| formula | space group | system | functional | remark | result |
|---|---|---|---|---|---|
| bare Ir(111) | - | band of the bend of CH bonded to two C and Co (mixed with the C-C stretch of CH bonded to two C and Co; the 4th highest in wavenumber of 6 such; 2 modes per cell) at the reacting site after the step CoCp(CO)2 → Co(C5H5)(CO)* + CO*, 1.0 nm² cell | r2SCAN+rVV10 | such values missed their lab check in r2SCAN+rVV10; the product may have lower forms | intensity-weighted ⟨ν̃_harm⟩ 1017 cm^-1; harmonic wavenumber with deuterium substituted for hydrogen 778 cm^-1 |
| ruthenium(0001) carrying a quarter monolayer of oxygen in hcp hollows, (2×2) | - | band of the C-C stretch of CH bonded to two C and Ru (mixed with the bend of CH bonded to two C and Ru; the 2nd highest in wavenumber of 4 such; 2 modes per cell) at the reacting site after the step RuCp2 → Ru(C5H5)* + C5H5*, cell covering 1.0 square nanometres | r2SCAN+rVV10 | the product may have lower forms | average length of the stretching bonds 1.449 Å; Cartesian interatomic force constant along the bond 23.9 eV/Å²; portion of the band attributable to the stated motion 61 % |
| Ta2N | P-31m | interstitial phosphorus atom, P kicks out one N and occupies its site, P2 partial pressure of 1 bar, neglecting compound formation | r2SCAN | not checked against measurements; the lowest interstitial has a host atom off its site, which may take a high barrier to reach; in the undisturbed crystal it would dissolve less, bind to vacancies more strongly and perhaps move faster | base-10 logarithm of the solid solubility of phosphorus at 100 °C in atoms per matrix atom -24.0; base-10 logarithm of the solid solubility of phosphorus at 400 °C in atoms per matrix atom -15.5; base-10 logarithm of the solid solubility of phosphorus at 800 °C in atoms per matrix atom -11.6 |
| AlAs | F-43m | under uniaxial strain perpendicular to (111), in-plane lattice parameters fixed | RPBE | - | true stress in tension at 1.2% strain 1.54 GPa; true stress in tension at 3% strain 3.69 GPa; true stress in tension at 6% strain 6.83 GPa; true stress in tension at 9% strain 9.33 GPa; true stress in tension at 12% strain 11.0 GPa; true stress in tension at 15% strain 11.8 GPa |
| a-ZrO2/a-SiO2 interface with a nearby oxygen vacancy | - | 2.7 Å from interface 2 in a-SiO2, coordinated by 2 Si, EF at the a-ZrO2 VBM, chemical potential referenced to O2 molecules | HISS | one site in one model; not checked against measurements | formation energy of the defect with charge q = 0 6.22 eV |
| amorphous Ga-Zn mixed oxide with a molar Ga-to-Zn ratio of 5:1 | - | O atom (bonded to 3 Ga; to 2 Ga and 1 Zn without the defect; 3.33 Å from the defect) at an O vacancy with two H 2.7 and 4.2 Å away (charge +2; as one H on metal and a hydroxyl; the missing O was bonded to 3 Ga; the metals nearest to the vacant site are Ga at 2.0 Å, Ga at 2.1 Å, Ga at 2.4 Å, Ga at 2.8 Å and Ga at 3.4 Å) | r2SCAN | such values missed their lab check; a learned potential made the glass | NQCC C_Q for ¹⁷O 5.23 MHz; EFG asymmetry parameter η 0.55 |
| bare monoclinic HfO2(001) | - | N atom (in C4H13N2Si; bonded to 2 C and Si) of reacted SiH(NMe2)3 (split into C4H13N2Si (on Hf and O) and C2H6N (on Hf)), coverage 0.95 per nm² | r2SCAN+rVV10 | the surface is metastable, as it has a lower form; other products may be lower | N-C bond distance 1.45 Å; N-Si bond distance 1.71 Å; z coordinate relative to the highest non-hydrogen atom of the slab without adsorbate 3.1 Å |
| AlN | - | titanium on the aluminum site complexed with lithium on the aluminum site, charge 0, spin 1/2, about Cs symmetry, nucleus: N with 3 Al at 1.89 Å and 1 Li at 2.34 Å, with the most spin | HSE06 | - | PAW-sphere p spin population of the atom 0.489 electrons |
| the reaction Co(iPr-amd)2* → Co(CH3CH(CH3)NC(CH3)NC(CH3)CH3)(iPr-amd)* + H* on Co/Si-terminated CoSi(100) precovered with 20.5 Co per nm² | - | 1.56 nm² cell, iPr-amd: N,N'-diisopropylacetamidinate | RPBE//rev-vdW-DF2 | may include the slab's own magnetism; may be bound too weakly, as this method favours another spin | activation barrier relative to the adsorbed reactant 1.00 eV; apparent activation energy relative to the gas-phase reactant 0.52 eV; ΔEa,app (covered − clean), with gas-phase reference states -0.07 eV |
| SiH2Cl2 on the bare 4H-SiC(11-20) surface | - | molecular adsorbate, areal density 0.93 nm⁻² | rev-vdW-DF2//r2SCAN+rVV10 | the same calculation in r2SCAN+rVV10 missed its lab check; at best metastable, as a reacted form is lower in r2SCAN+rVV10 | energy of adsorption, negative when adsorption is favorable -0.68 eV |
| low-cristobalite SiO2(101) (single-silanol coverage: 4.9 nm⁻²) | - | band of the symmetric C-H stretch of CH3 bonded to Hf (one mode per cell) at the reacting site after the step O-H* + HfCp2Me2 → O-Hf(C5H5)2Me* + CH4, cell covering 1.6 square nanometres | r2SCAN+rVV10 | such values missed their lab check in r2SCAN+rVV10; the product may have lower forms | harmonic normal-mode frequency 2971 cm^-1; Morse-corrected vibrational frequency 2841 cm^-1; harmonic wavenumber with deuterium substituted for hydrogen 2128 cm^-1 |
| hexagonal La2O3 | - | yttrium on the lanthanum site complexed with silicon on the lanthanum site, charge 0, spin 1/2, about Cs symmetry, nucleus: Y with 7 O at 2.19 to 2.96 Å and 1 Si at 3.19 Å, part of the defect and with the most spin | HSE06 | this charge is never the stable one | Voronoi spin population of the atom 0.128 electrons; s-projected spin magnetization within the atom's PAW sphere 0.005 electrons; PAW-sphere p spin population of the atom 0.010 electrons; d-projected spin magnetization within the atom's PAW sphere 0.083 electrons; atomic f spin population ρf (PAW sphere) 0.003 electrons |
| clean Ta(110) | - | F atom (bonded to 3 Ta of the surface; one of 5 alike) of reacted SF6 (split into FS (on Ta) and 5 × F (on Ta)), θ = 0.81 nm⁻² | r2SCAN on r2SCAN+rVV10 geometries | other products may be lower | ground-state Bader charge of F -0.77 e; q_Bader(F) with the core hole (hole charge included) -0.08 e; core-hole-induced increase in the adsorbate's Bader electron count (overestimates CT) 0.35; range (max − min) of F 1s shifts over like atoms in the initial-state approximation 0.24 eV |
| non-polar orthorhombic HfO2 (space group Pbcn) co-doped with 6.25 cat.% Al and 6.25 cat.% Nb | - | lattice-matched to the polar phase's (001) plane under 0% biaxial strain, own minimum-energy orientation, cation disorder from a single Hf28Al2Nb2O64 SQS | LDA | not checked against measurements | minimum pseudocubic lattice parameter 4.941 Å; bpc (apc ≤ bpc ≤ cpc) 5.179 Å; longest pseudocubic lattice constant 5.507 Å |
| a-Ta2O5 (4.7 OH/nm²) | - | surface O atom (bonded to 2 Ta, and to Ta of the adsorbate; 2.0 Å below the adsorbate-free surface's top heavy atom) beside the adsorbed product of the step O-H* + O-TaCl4* → (O)2TaCl3* + HCl (earlier: TaCl5 binds at O-H and loses Cl as HCl), θ = 0.79 nm⁻² | r2SCAN on r2SCAN+rVV10 geometries | one small patch, and a learned potential made the glass; the surface is metastable, as it has a lower form; the product may have lower forms | ground-state Bader charge of O -1.24 e; q_Bader(O) with the core hole (hole charge included) -0.78 e |
| otherwise hydrogen-terminated Si(110) surface | - | band of the bend of SiH bonded to three Si (8 modes per cell) beside the reacting site before the step GeCl4(g) → GeCl3* + Cl* (at two bonded surface atoms (bare Si and bare Si)), cell covering 1.3 square nanometres | r2SCAN+rVV10 | - | intensity-weighted ⟨ν̃_harm⟩ 626 cm^-1; harmonic wavenumber with deuterium substituted for hydrogen 467 cm^-1 |